Relaxed structures from a DFT study of these cases:
- an O vacancy with added H near the interface of amorphous Al2O3 on bixbyite In2O3(001)
- an O vacancy near the interface of amorphous Al2O3 on bixbyite In2O3(001)

They can include metastable forms and reference structures, such as a clean host or a free molecule. Learned potentials proposed many of the starting structures, and made any amorphous part.

A periodic cell (Al44In48O137, charge +2), relaxed in r2SCAN:
229
Lattice="10.1571 0 0 0 10.1571 0 0 0 26.5713" pbc="T T T"
O 8.787 6.284 0.033
O 6.451 4.042 0.096
O 1.765 4.267 0.068
O 3.791 9.551 0.299
In 2.665 7.873 1
In 0.132 9.824 1.036
In 7.801 2.648 1.103
In 0.021 4.872 1.121
In 5.242 0.578 1.217
In 2.653 2.72 1.178
In 7.561 7.741 1.153
In 5.337 5.432 1.301
O 9.278 1.22 2.069
O 1.199 6.41 2.067
O 6.252 9.089 2.123
O 4.116 4.033 2.172
O 3.981 6.809 2.332
O 1.658 9.205 2.396
O 3.608 1.333 2.519
O 8.672 4.084 2.487
O 6.772 6.329 2.542
O 9.036 8.643 2.46
O 6.45 1.733 2.608
O 1.313 3.626 2.611
In 7.779 0.109 3.32
In 2.619 5.232 3.305
In 0.449 7.74 3.629
In 4.869 2.68 3.744
In 9.941 2.653 3.678
In 5.491 7.76 3.687
In 2.63 0.157 4
In 7.763 5.206 4.078
O 1.321 1.709 4.825
O 6.404 3.664 4.825
O 9.082 6.794 4.796
O 3.967 8.723 4.756
O 8.711 1.255 4.854
O 3.626 4.134 4.885
O 1.695 6.353 4.854
O 6.761 9.181 4.855
O 6.294 6.429 5.244
O 1.218 9.099 5.191
O 4.073 1.331 5.261
O 9.187 4.016 5.258
In 0.129 0.484 6.217
In 2.665 2.699 6.226
In 7.75 2.68 6.229
In 5.196 4.889 6.243
In 0.136 5.573 6.223
In 2.644 7.771 6.213
In 7.736 7.768 6.212
In 5.202 9.964 6.212
O 6.314 1.352 7.188
O 1.254 4.042 7.212
O 4.076 6.433 7.204
O 9.166 9.106 7.178
O 3.625 9.195 7.546
O 1.704 1.268 7.577
O 9.099 1.715 7.635
O 6.783 4.118 7.564
O 8.715 6.349 7.558
O 1.322 6.806 7.645
O 6.394 8.739 7.626
O 4.009 3.653 7.671
In 7.74 0.151 8.401
In 2.672 5.237 8.437
In 0.49 2.686 8.757
In 5.569 2.705 8.781
In 4.855 7.785 8.752
In 9.932 7.772 8.759
In 2.675 0.164 9.104
In 7.763 5.234 9.098
O 6.8 1.277 9.946
O 4.021 1.736 9.945
O 9.123 3.656 9.867
O 6.409 6.821 9.862
O 1.318 8.748 9.883
O 8.703 9.196 9.948
O 1.717 4.118 9.998
O 3.635 6.365 9.989
O 6.371 4.056 10.334
O 9.185 6.423 10.348
O 4.084 9.15 10.323
O 1.256 1.356 10.363
In 5.216 0.528 11.312
In 2.681 2.683 11.344
In 7.816 2.694 11.277
In 0.158 4.874 11.298
In 5.258 5.615 11.297
In 2.671 7.809 11.282
In 7.72 7.769 11.299
In 0.107 9.975 11.285
O 4.13 4.059 12.205
O 1.244 6.417 12.348
O 6.276 9.127 12.253
O 9.223 1.349 12.39
O 6.459 1.801 12.643
O 8.817 4.085 12.643
O 6.775 6.349 12.677
O 4.021 6.94 12.736
O 9.092 8.736 12.662
O 1.658 9.159 12.655
O 1.425 3.649 12.817
O 3.639 1.328 12.861
In 7.7 0.105 13.432
In 2.754 5.308 13.414
In 4.959 2.799 13.803
In 0.384 7.699 13.82
In 10.071 2.694 13.934
In 5.49 7.818 13.956
In 7.938 5.279 14.13
In 2.57 0.022 14.197
O 4.081 4.515 14.864
O 8.948 6.902 14.919
O 6.972 8.965 14.902
O 6.699 3.692 14.983
O 8.737 1.161 15.153
O 1.237 1.391 15.183
O 5.783 1.36 15.216
O 4.126 9.233 15.166
O 2.083 6.295 15.27
O 9.363 4.085 15.379
O 6.286 6.427 15.496
O 1.119 8.88 15.458
Al 7.298 2.117 15.678
Al 7.804 7.855 15.942
Al 10.093 0.105 16.047
Al 4.83 0.303 16.244
Al 5.929 4.812 16.194
Al 3.088 4.978 16.292
O 1.66 3.89 16.466
Al 1.694 7.406 16.675
Al 0.059 4.745 16.761
O 9.102 8.959 16.814
O 3.616 1.494 16.924
Al 1.904 2.088 16.881
O 4.59 4.165 17.213
O 7.376 4.823 17.341
O 0.179 6.509 17.314
O 7.315 2.114 17.419
O 0.6 0.938 17.535
O 5.917 9.851 17.493
O 2.965 6.245 17.594
O 7.423 7.503 17.723
O 1.945 8.616 18.019
Al 9.274 7.737 18.228
O 9.709 3.812 18.302
Al 4.064 2.946 18.431
Al 7.941 3.434 18.44
Al 6.718 0.887 18.598
O 2.263 2.772 18.619
Al 7.25 5.952 18.705
Al 6.09 8.473 18.779
Al 1.024 9.974 18.798
Al 3.021 5.759 19.272
O 5.239 1.853 19.364
Al 0.93 3.593 19.434
O 5.882 6.742 19.536
Al 3.015 8.681 19.458
O 9.846 8.99 19.493
O 8.713 6.564 19.626
O 4.649 9.195 19.558
O 7.239 9.607 19.579
O 6.928 4.306 19.686
O 4.038 4.354 19.744
O 7.913 1.95 19.754
O 2.353 0.115 19.901
O 1.469 5.186 19.938
O 2.816 7.199 20.356
Al 4.183 0.611 20.666
Al 8.533 9.296 20.69
Al 6.455 2.55 20.847
Al 5.838 5.375 20.838
O 0.412 2.717 20.908
Al 9 2.013 21.202
Al 8.602 6.437 21.409
O 3.261 2.159 21.542
Al 3.82 3.955 21.541
Al 1.65 5.955 21.641
O 5.748 1.043 21.652
O 4.377 5.863 21.738
O 9.177 0.357 21.798
O 5.54 3.737 21.794
O 7.987 8.091 21.856
O 3.761 9.35 21.897
O 7.224 5.58 21.954
O 7.842 2.885 22.082
O 10.073 5.776 22.154
Al 3.911 7.533 22.176
Al 1.624 2.623 22.314
O 2.267 4.36 22.28
O 1.379 0.9 22.869
O 2.304 7.16 22.865
Al 2.923 0.084 23.113
Al 7.003 4.094 23.164
Al 10.079 0.011 23.35
Al 5.754 1.085 23.421
Al 6.934 8.135 23.377
O 5.209 7.62 23.512
Al 10.06 4.85 23.732
O 0.691 3.22 23.871
O 0.053 8.52 23.921
O 6.879 9.883 23.951
O 4.109 0.963 24.065
O 6.214 2.618 24.151
O 8.45 4.569 24.26
O 6.113 5.18 24.297
O 7.938 7.228 24.479
Al 1.718 7.795 24.512
O 2.49 9.383 24.552
O 9.35 0.973 24.68
O 0.864 5.979 24.723
Al 4.874 6.343 24.844
O 3.977 4.592 25.131
Al 7.849 0.257 25.363
Al 0.262 2.291 25.374
Al 2.383 5.25 25.401
Al 7.471 5.656 25.381
Al 9.433 7.695 25.415
Al 5.251 3.339 25.464
O 3.159 6.89 25.52
Al 3.204 0.536 25.654
O 1.567 1.32 26.24
O 5.995 6.699 26.298
O 0.871 8.151 26.307
O 8.567 9.075 26.292
O 4.22 2.066 26.373
O 6.911 1.097 26.519
O 9.469 3.182 26.517

A periodic cell (Al44In48O137), relaxed in r2SCAN:
229
Lattice="10.1571 0 0 0 10.1571 0 0 0 26.5713" pbc="T T T"
O 1.749 4.239 0.024
O 8.785 6.287 0.01
O 6.467 4.064 0.057
O 3.799 9.547 0.271
In 2.666 7.875 0.998
In 0.133 9.828 1.041
In 7.803 2.654 1.1
In 0.026 4.873 1.119
In 5.242 0.573 1.216
In 2.655 2.722 1.175
In 7.572 7.745 1.159
In 5.346 5.44 1.3
O 1.209 6.415 2.041
O 9.274 1.232 2.051
O 4.121 4.031 2.144
O 6.257 9.092 2.11
O 3.989 6.813 2.314
O 9.045 8.649 2.445
O 1.666 9.211 2.376
O 3.613 1.332 2.499
O 8.673 4.091 2.469
O 6.784 6.331 2.528
O 6.453 1.741 2.587
O 1.314 3.638 2.588
In 7.783 0.118 3.324
In 2.63 5.24 3.302
In 0.455 7.743 3.629
In 4.878 2.687 3.739
In 9.949 2.66 3.676
In 5.493 7.764 3.69
In 2.637 0.163 3.996
In 7.772 5.211 4.076
O 3.967 8.733 4.747
O 8.72 1.261 4.848
O 1.332 1.719 4.811
O 6.415 3.668 4.817
O 1.7 6.358 4.844
O 9.087 6.801 4.786
O 6.765 9.188 4.847
O 3.636 4.141 4.87
O 4.082 1.341 5.247
O 9.199 4.021 5.246
O 6.302 6.435 5.233
O 1.22 9.105 5.178
In 0.138 0.489 6.216
In 2.674 2.707 6.223
In 7.758 2.688 6.229
In 5.204 4.899 6.24
In 0.145 5.577 6.223
In 2.651 7.781 6.212
In 7.745 7.776 6.21
In 5.209 9.976 6.211
O 6.319 1.362 7.192
O 1.262 4.049 7.214
O 4.087 6.443 7.203
O 9.177 9.113 7.18
O 3.635 9.207 7.543
O 1.711 1.276 7.571
O 9.105 1.724 7.634
O 6.79 4.128 7.564
O 8.727 6.356 7.554
O 1.335 6.813 7.645
O 6.406 8.748 7.623
O 4.016 3.662 7.667
In 7.749 0.16 8.399
In 2.683 5.245 8.439
In 4.867 7.793 8.748
In 0.498 2.695 8.754
In 5.574 2.716 8.779
In 9.946 7.782 8.755
In 2.687 0.177 9.1
In 7.774 5.241 9.093
O 9.135 3.671 9.871
O 6.421 6.828 9.864
O 1.329 8.76 9.888
O 6.812 1.284 9.956
O 4.032 1.752 9.957
O 1.732 4.13 10.013
O 3.65 6.369 10
O 8.711 9.21 9.954
O 6.383 4.061 10.345
O 4.097 9.158 10.325
O 1.267 1.372 10.366
O 9.196 6.439 10.354
In 5.231 0.534 11.306
In 7.834 2.7 11.272
In 0.174 4.895 11.293
In 5.272 5.624 11.293
In 2.68 7.82 11.277
In 7.728 7.779 11.29
In 0.117 9.99 11.275
In 2.691 2.696 11.35
O 4.147 4.078 12.237
O 6.283 9.134 12.264
O 9.245 1.36 12.406
O 1.254 6.428 12.368
O 8.844 4.092 12.649
O 6.487 1.806 12.661
O 6.783 6.362 12.692
O 9.093 8.747 12.668
O 1.658 9.171 12.665
O 4.025 6.964 12.752
O 3.657 1.342 12.876
O 1.463 3.663 12.856
In 7.719 0.113 13.426
In 2.777 5.331 13.427
In 4.984 2.815 13.789
In 0.38 7.717 13.812
In 10.091 2.703 13.931
In 5.502 7.84 13.949
In 7.963 5.291 14.119
In 2.58 0.038 14.188
O 4.162 4.599 14.906
O 8.957 6.911 14.942
O 6.975 8.993 14.915
O 6.721 3.709 14.979
O 8.748 1.168 15.172
O 1.252 1.397 15.217
O 5.774 1.396 15.245
O 4.115 9.252 15.204
O 2.088 6.292 15.295
O 9.379 4.09 15.391
O 6.302 6.467 15.514
O 1.117 8.881 15.474
Al 7.309 2.133 15.672
Al 7.786 7.853 15.939
Al 10.095 0.113 16.055
Al 5.891 4.832 16.148
Al 4.829 0.327 16.256
Al 3.103 5.004 16.308
O 1.681 3.905 16.482
Al 1.694 7.428 16.669
Al 0.078 4.765 16.754
O 9.101 8.97 16.832
Al 1.902 2.097 16.893
O 3.624 1.518 16.975
O 4.592 4.177 17.236
O 7.354 4.836 17.331
O 0.191 6.522 17.328
O 7.328 2.125 17.416
O 5.924 9.869 17.499
O 0.593 0.95 17.557
O 2.979 6.272 17.61
O 7.416 7.52 17.732
O 1.947 8.631 18.023
Al 9.272 7.744 18.225
O 9.709 3.838 18.303
Al 4.06 2.942 18.422
Al 7.937 3.458 18.42
Al 6.731 0.902 18.594
O 2.256 2.787 18.637
Al 7.234 5.961 18.692
Al 6.096 8.489 18.774
Al 1.022 9.979 18.805
Al 3.036 5.774 19.281
O 5.246 1.864 19.367
Al 0.926 3.618 19.434
Al 3.025 8.697 19.448
O 5.871 6.752 19.535
O 9.851 8.987 19.505
O 8.703 6.565 19.619
O 4.657 9.216 19.552
O 7.244 9.62 19.581
O 7.917 1.96 19.749
O 6.921 4.309 19.678
O 4.04 4.36 19.751
O 2.356 0.125 19.901
O 1.475 5.21 19.944
O 2.851 7.219 20.351
Al 4.19 0.622 20.665
Al 8.535 9.303 20.691
Al 6.456 2.56 20.836
Al 5.827 5.375 20.827
O 0.409 2.73 20.902
Al 8.999 2.022 21.197
Al 8.593 6.441 21.401
O 3.263 2.166 21.538
Al 3.819 3.961 21.544
O 5.753 1.05 21.647
O 4.37 5.859 21.742
Al 1.638 5.951 21.654
O 9.177 0.367 21.793
O 5.539 3.739 21.787
O 7.981 8.096 21.846
O 7.216 5.584 21.935
O 3.764 9.358 21.884
O 7.841 2.896 22.073
O 10.059 5.769 22.144
Al 3.902 7.537 22.155
Al 1.62 2.623 22.308
O 2.262 4.359 22.279
O 1.38 0.896 22.846
O 2.291 7.174 22.843
Al 2.922 0.081 23.104
Al 6.995 4.102 23.156
Al 10.082 0.014 23.347
Al 5.755 1.09 23.417
Al 6.928 8.14 23.372
O 5.202 7.633 23.489
Al 10.048 4.843 23.729
O 0.671 3.21 23.844
O 0.045 8.519 23.898
O 6.882 9.89 23.938
O 4.109 0.961 24.047
O 6.205 2.629 24.134
O 8.436 4.57 24.247
O 6.108 5.201 24.265
O 7.934 7.226 24.459
Al 1.711 7.793 24.511
O 2.485 9.383 24.536
O 9.351 0.98 24.665
O 0.875 5.965 24.69
Al 4.869 6.347 24.829
O 3.978 4.584 25.106
Al 7.852 0.265 25.357
Al 0.269 2.297 25.369
Al 2.387 5.244 25.388
Al 7.453 5.652 25.383
Al 9.42 7.699 25.406
Al 5.249 3.334 25.463
O 3.158 6.885 25.484
Al 3.207 0.541 25.644
O 1.58 1.329 26.2
O 5.987 6.703 26.273
O 0.869 8.135 26.273
O 8.562 9.079 26.273
O 4.223 2.066 26.354
O 6.901 1.115 26.491
O 9.46 3.189 26.492

A periodic cell (Al44HIn48O137, charge +3), relaxed in r2SCAN:
230
Lattice="10.1571 0 0 0 10.1571 0 0 0 26.5713" pbc="T T T"
O 1.741 4.241 0.049
O 8.789 6.29 0.035
O 6.458 4.058 0.086
O 3.794 9.546 0.291
In 2.667 7.879 1.02
In 7.793 2.651 1.117
In 0.019 4.873 1.141
In 0.129 9.824 1.056
In 5.24 0.571 1.225
In 2.652 2.723 1.196
In 7.566 7.744 1.169
In 5.342 5.436 1.315
O 9.273 1.225 2.066
O 1.208 6.413 2.061
O 6.254 9.09 2.127
O 4.117 4.032 2.167
O 3.985 6.809 2.336
O 1.659 9.208 2.4
O 3.608 1.329 2.519
O 8.669 4.084 2.492
O 6.778 6.33 2.548
O 9.041 8.644 2.464
O 6.447 1.732 2.605
O 1.309 3.633 2.612
In 7.778 0.111 3.33
In 2.624 5.234 3.315
In 0.45 7.738 3.64
In 9.942 2.654 3.687
In 5.494 7.759 3.699
In 4.87 2.678 3.751
In 2.633 0.156 4.01
In 7.764 5.205 4.089
O 1.323 1.709 4.824
O 6.406 3.66 4.825
O 9.084 6.792 4.797
O 3.966 8.722 4.758
O 8.714 1.254 4.854
O 3.628 4.131 4.884
O 1.695 6.352 4.855
O 6.763 9.179 4.858
O 6.295 6.426 5.247
O 1.219 9.098 5.192
O 4.075 1.329 5.261
O 9.188 4.013 5.262
In 0.131 0.481 6.22
In 2.667 2.696 6.229
In 7.751 2.678 6.233
In 5.198 4.886 6.247
In 0.138 5.569 6.228
In 2.645 7.769 6.218
In 7.737 7.765 6.216
In 5.203 9.962 6.216
O 6.316 1.349 7.188
O 1.256 4.038 7.214
O 4.077 6.429 7.205
O 9.169 9.102 7.177
O 3.627 9.192 7.546
O 1.706 1.264 7.576
O 9.101 1.711 7.635
O 6.784 4.114 7.565
O 8.716 6.345 7.558
O 1.324 6.801 7.645
O 6.396 8.737 7.627
O 4.011 3.649 7.671
In 7.742 0.147 8.397
In 2.674 5.232 8.436
In 0.493 2.68 8.755
In 5.569 2.7 8.778
In 4.857 7.78 8.75
In 9.934 7.767 8.756
In 2.677 0.16 9.102
In 7.765 5.228 9.095
O 6.802 1.271 9.944
O 4.024 1.732 9.946
O 9.126 3.653 9.863
O 6.409 6.813 9.858
O 1.32 8.742 9.88
O 8.704 9.192 9.945
O 1.722 4.113 10.002
O 3.638 6.356 9.991
O 6.372 4.049 10.335
O 9.187 6.419 10.347
O 4.084 9.144 10.322
O 1.259 1.352 10.363
In 5.221 0.52 11.301
In 2.685 2.678 11.341
In 7.819 2.686 11.265
In 0.163 4.872 11.289
In 5.26 5.608 11.29
In 2.671 7.802 11.275
In 7.719 7.763 11.286
In 0.108 9.968 11.273
O 4.135 4.057 12.217
O 6.275 9.118 12.248
O 9.227 1.339 12.384
O 1.247 6.409 12.352
O 6.469 1.79 12.642
O 8.826 4.074 12.632
O 6.774 6.345 12.674
O 4.016 6.939 12.739
O 9.087 8.728 12.657
O 1.652 9.15 12.651
O 1.44 3.643 12.828
O 3.645 1.323 12.861
In 7.703 0.095 13.418
In 2.763 5.305 13.415
In 4.971 2.793 13.786
In 0.373 7.694 13.804
In 10.072 2.679 13.909
In 5.494 7.816 13.94
In 7.943 5.27 14.108
In 2.576 0.011 14.177
O 4.126 4.548 14.882
O 8.952 6.884 14.924
O 6.968 8.967 14.9
O 6.71 3.686 14.97
O 8.742 1.152 15.146
O 1.249 1.382 15.184
O 5.775 1.363 15.223
O 4.116 9.226 15.174
O 2.065 6.257 15.283
O 9.376 4.072 15.359
O 6.295 6.436 15.495
O 1.118 8.864 15.453
Al 7.302 2.109 15.664
Al 7.785 7.833 15.926
Al 10.084 0.091 16.033
Al 5.896 4.809 16.149
Al 4.832 0.294 16.237
Al 3.097 4.979 16.298
O 1.671 3.884 16.52
Al 0.067 4.769 16.709
Al 1.701 7.41 16.658
O 9.096 8.948 16.806
O 3.625 1.495 16.945
Al 1.902 2.057 16.859
O 4.586 4.153 17.217
O 7.35 4.814 17.328
O 0.191 6.506 17.316
O 7.323 2.097 17.411
O 0.588 0.928 17.529
O 5.911 9.841 17.498
O 2.987 6.258 17.592
O 7.42 7.497 17.723
O 1.964 8.617 18.004
Al 9.27 7.726 18.205
O 9.697 3.825 18.275
Al 4.064 2.908 18.397
Al 7.926 3.438 18.406
Al 6.726 0.872 18.587
O 2.258 2.703 18.645
Al 7.239 5.945 18.685
Al 6.088 8.467 18.772
Al 1.026 9.952 18.772
Al 0.969 3.651 19.295
Al 3.059 5.774 19.265
O 5.242 1.843 19.361
O 5.872 6.731 19.525
Al 3.008 8.679 19.457
O 9.854 8.965 19.477
O 8.707 6.544 19.623
O 4.647 9.186 19.567
O 7.24 9.597 19.586
O 7.918 1.94 19.749
O 4.03 4.336 19.726
O 6.923 4.282 19.686
O 2.335 0.108 19.906
O 1.494 5.178 19.928
O 2.78 7.201 20.355
Al 4.198 0.596 20.66
Al 8.551 9.265 20.671
Al 6.426 2.579 20.815
Al 5.841 5.385 20.835
O 0.284 2.99 20.997
Al 8.916 1.964 21.219
H 0 3.893 21.329
Al 8.601 6.424 21.403
O 3.248 2.178 21.547
Al 3.821 3.966 21.51
O 5.743 1.064 21.649
Al 1.69 5.98 21.636
O 4.363 5.883 21.705
O 9.229 0.345 21.766
O 5.53 3.755 21.791
O 7.223 5.578 21.949
O 8.019 8.082 21.862
O 3.766 9.355 21.897
O 7.826 2.899 22.084
O 10.076 5.638 22.105
Al 3.921 7.546 22.196
O 2.287 4.377 22.296
Al 1.728 2.646 22.462
O 1.381 0.921 22.854
O 2.299 7.178 22.867
Al 2.923 0.075 23.115
Al 6.98 4.104 23.177
Al 10.094 0.011 23.366
Al 5.747 1.097 23.422
Al 6.944 8.139 23.386
O 5.212 7.63 23.515
Al 10.056 4.854 23.792
O 0.711 3.229 23.905
O 0.05 8.516 23.915
O 6.887 9.896 23.937
O 4.095 0.976 24.056
O 6.196 2.635 24.147
O 8.438 4.566 24.265
O 6.11 5.209 24.288
O 7.944 7.226 24.48
Al 1.714 7.8 24.536
O 2.471 9.397 24.551
O 9.353 0.987 24.669
O 0.878 5.988 24.718
Al 4.876 6.355 24.865
O 3.984 4.599 25.155
Al 7.847 0.27 25.365
Al 0.262 2.291 25.414
Al 2.392 5.257 25.428
Al 7.459 5.655 25.401
Al 9.423 7.707 25.431
Al 5.245 3.33 25.487
O 3.159 6.899 25.521
Al 3.2 0.541 25.665
O 1.562 1.314 26.249
O 5.998 6.707 26.305
O 0.869 8.152 26.303
O 8.562 9.089 26.293
O 4.209 2.063 26.373
O 6.894 1.116 26.503
O 9.448 3.196 26.516

A periodic cell (Al44HIn48O137, charge +3), relaxed in r2SCAN:
230
Lattice="10.1571 0 0 0 10.1571 0 0 0 26.5713" pbc="T T T"
O 8.774 6.282 0.031
O 6.448 4.061 0.08
O 1.747 4.247 0.06
O 3.789 9.534 0.286
In 2.654 7.867 1.001
In 0.126 9.816 1.045
In 7.789 2.647 1.102
In 0.012 4.864 1.127
In 5.234 0.564 1.218
In 2.645 2.712 1.183
In 7.563 7.735 1.168
In 5.321 5.439 1.294
O 9.268 1.216 2.063
O 1.194 6.405 2.059
O 6.25 9.084 2.123
O 4.111 4.027 2.16
O 3.971 6.807 2.328
O 1.655 9.2 2.392
O 3.604 1.324 2.513
O 8.663 4.078 2.484
O 6.761 6.321 2.538
O 9.035 8.638 2.465
O 6.443 1.729 2.598
O 1.306 3.622 2.608
In 7.774 0.107 3.321
In 2.615 5.226 3.302
In 0.447 7.733 3.631
In 9.936 2.647 3.676
In 4.867 2.677 3.739
In 5.487 7.754 3.688
In 2.628 0.151 3.999
In 7.758 5.2 4.076
O 1.319 1.704 4.82
O 6.402 3.657 4.822
O 9.08 6.786 4.792
O 3.964 8.719 4.754
O 8.709 1.25 4.852
O 3.625 4.13 4.878
O 1.694 6.347 4.85
O 6.758 9.176 4.853
O 6.292 6.424 5.241
O 1.217 9.093 5.187
O 4.073 1.327 5.255
O 9.185 4.01 5.255
In 0.129 0.479 6.211
In 2.666 2.694 6.218
In 7.75 2.676 6.224
In 5.196 4.884 6.237
In 0.136 5.565 6.217
In 2.644 7.766 6.208
In 7.736 7.763 6.206
In 5.202 9.961 6.207
O 6.314 1.347 7.187
O 1.255 4.037 7.209
O 4.079 6.428 7.203
O 9.167 9.101 7.173
O 3.628 9.19 7.542
O 1.705 1.263 7.571
O 9.099 1.711 7.633
O 6.784 4.113 7.563
O 8.717 6.345 7.555
O 1.325 6.798 7.64
O 6.397 8.735 7.624
O 4.01 3.648 7.666
In 7.741 0.147 8.39
In 2.676 5.233 8.427
In 0.493 2.681 8.745
In 4.858 7.78 8.743
In 9.935 7.768 8.745
In 5.572 2.703 8.77
In 2.679 0.16 9.093
In 7.768 5.228 9.089
O 6.805 1.272 9.948
O 4.029 1.734 9.939
O 9.131 3.654 9.866
O 6.411 6.814 9.859
O 1.322 8.741 9.874
O 8.704 9.194 9.94
O 1.726 4.117 9.994
O 3.641 6.356 9.993
O 6.378 4.051 10.335
O 9.191 6.421 10.346
O 4.087 9.145 10.32
O 1.264 1.356 10.357
In 5.223 0.524 11.297
In 2.693 2.685 11.328
In 7.82 2.69 11.263
In 0.171 4.875 11.28
In 5.266 5.612 11.29
In 2.675 7.8 11.268
In 7.722 7.765 11.278
In 0.11 9.973 11.257
O 4.14 4.066 12.21
O 6.276 9.122 12.248
O 9.233 1.344 12.379
O 1.249 6.409 12.361
O 8.836 4.079 12.64
O 9.087 8.736 12.648
O 1.654 9.152 12.635
O 6.476 1.797 12.655
O 6.783 6.349 12.683
O 3.659 1.326 12.849
O 1.446 3.643 12.813
O 4.015 6.948 12.758
In 7.709 0.1 13.406
In 2.76 5.303 13.425
In 4.973 2.811 13.783
In 0.368 7.703 13.794
In 10.079 2.69 13.897
In 5.51 7.821 13.938
In 7.981 5.283 14.113
In 2.591 0.005 14.151
O 4.078 4.497 14.881
O 8.949 6.909 14.93
O 6.971 8.985 14.903
O 6.752 3.712 14.979
O 8.747 1.157 15.137
O 1.284 1.401 15.157
O 4.114 9.267 15.209
O 5.759 1.417 15.254
O 2.066 6.226 15.32
O 9.463 4.086 15.385
O 1.112 8.872 15.427
O 6.299 6.45 15.506
Al 7.313 2.122 15.672
Al 7.78 7.849 15.94
Al 10.073 0.081 16
Al 5.973 4.826 16.181
Al 4.836 0.333 16.264
Al 3.13 4.987 16.333
O 1.737 3.862 16.688
Al 1.7 7.389 16.681
Al 1.887 2.039 16.814
Al 0.107 4.754 16.785
O 9.111 8.948 16.828
O 3.623 1.549 17.03
O 4.65 4.178 17.213
O 0.19 6.504 17.339
O 7.358 2.138 17.417
O 7.402 4.847 17.35
O 0.562 0.947 17.481
O 5.955 9.888 17.486
O 3 6.264 17.624
O 7.4 7.521 17.739
O 1.922 8.638 17.982
Al 9.242 7.691 18.231
O 9.728 3.859 18.346
Al 4.143 2.943 18.397
Al 7.96 3.465 18.446
Al 6.766 0.916 18.599
Al 7.211 5.968 18.712
Al 0.874 9.907 18.705
O 2.214 2.6 18.826
Al 6.07 8.524 18.782
H 2.221 1.712 19.334
Al 3.119 5.861 19.335
O 5.3 1.887 19.384
Al 2.987 8.849 19.417
Al 0.896 3.7 19.514
O 5.844 6.779 19.547
O 9.779 8.94 19.491
O 4.627 9.365 19.512
O 8.688 6.524 19.633
O 7.215 9.638 19.61
O 3.983 4.299 19.683
O 6.901 4.319 19.687
O 2.159 0.223 19.801
O 7.956 1.984 19.757
O 1.538 5.263 20
O 2.949 7.363 20.295
Al 4.36 0.649 20.738
Al 8.51 9.302 20.713
Al 6.505 2.613 20.843
O 0.42 2.76 20.947
Al 5.838 5.396 20.866
Al 9.016 2.027 21.231
Al 8.596 6.429 21.422
O 3.287 2.119 21.502
Al 3.815 3.923 21.492
O 4.286 5.835 21.625
O 5.846 1.079 21.686
O 9.18 0.365 21.802
O 5.531 3.754 21.785
Al 1.616 5.868 21.752
O 3.757 9.404 21.84
O 7.982 8.085 21.859
O 7.203 5.603 21.971
O 7.865 2.941 22.081
Al 3.864 7.547 22.057
O 10.037 5.701 22.176
O 2.294 4.296 22.32
Al 1.628 2.598 22.352
O 2.282 7.165 22.814
O 1.38 0.885 22.862
Al 2.929 0.081 23.103
Al 6.989 4.104 23.19
O 5.172 7.604 23.42
Al 6.908 8.118 23.372
Al 10.079 10.154 23.359
Al 5.774 1.092 23.46
Al 10.017 4.808 23.781
O 0.663 3.188 23.88
O 0.045 8.5 23.911
O 6.867 9.867 23.963
O 4.112 0.961 24.051
O 6.207 2.638 24.156
O 8.409 4.559 24.298
O 6.087 5.21 24.274
O 7.917 7.226 24.479
Al 1.709 7.785 24.508
O 2.494 9.37 24.529
O 9.344 0.954 24.683
O 0.872 5.95 24.692
Al 4.847 6.356 24.821
O 3.97 4.583 25.138
Al 7.845 0.24 25.375
Al 0.254 2.267 25.394
Al 2.378 5.236 25.407
Al 7.427 5.659 25.403
Al 9.414 7.69 25.417
Al 5.233 3.331 25.481
O 3.143 6.884 25.485
Al 3.199 0.523 25.652
O 1.561 1.297 26.239
O 5.967 6.71 26.283
O 0.867 8.134 26.289
O 8.563 9.067 26.303
O 4.208 2.053 26.367
O 6.893 1.101 26.504
O 9.459 3.173 26.517
